DFT results

| Crystal | Space group | Method | Average distance from the Mo site to its 3 nearest neighbors [angstrom] |
|---|---|---|---|
| monoclinic C2Mo2TaV | Cm | DFT (PBEsol) | 2.095 |